{"formula": "Fm-3m SrS(100) on R-3m LiRhO2(10-14)", "xc": "r2SCAN+rVV10 with HSE06 band edges", "valence band discontinuity ΔEv (positive if higher in the film) [eV]": -0.28, "conduction band discontinuity ΔEc (positive if higher in the film) [eV]": -0.24}
{"formula": "film of AgGaS2(103) [I-42d] on AgAlSe2(103) [I-42d]", "xc": "r2SCAN+rVV10 with HSE06 band edges", "remark": "not checked against measurements", "valence band discontinuity ΔEv (positive if higher in the film) [eV]": -0.12, "conduction band discontinuity ΔEc (positive if higher in the film) [eV]": -0.17}
{"formula": "film of InSe(0001) [R3m] on GeTe(111) [Fm-3m]", "xc": "r2SCAN+rVV10 with HSE06 band edges", "valence band discontinuity ΔEv (positive if higher in the film) [eV]": -1.18, "conduction band discontinuity ΔEc (positive if higher in the film) [eV]": -0.33}
{"formula": "film of In6S7(001) [P2_1/m] on BaTiO3(210) [P4mm]", "xc": "r2SCAN+rVV10 with HSE06 band edges", "valence band discontinuity ΔEv (positive if higher in the film) [eV]": 1.58, "conduction band discontinuity ΔEc (positive if higher in the film) [eV]": -1.00}